Calculated properties

[HSE06-D3(BJ)] α-cristobalite SiO2(101) slab bearing 4.9 single silanols (≡Si-OH) per square nanometer of surface, band of the Si-O stretch of OH bonded to Si (mixed with the motion of the slab's own bonds; one mode per cell) at the reacting site before the step O-HfBr3* + H2S → O-HfBr2(SH)* + HBr (earlier: HfBr4 binds at O-H and loses Br as HBr), 1.6 nm² per periodic cell (remark: such values missed their lab check in r2SCAN+rVV10): harm. freq. = 976 cm⁻¹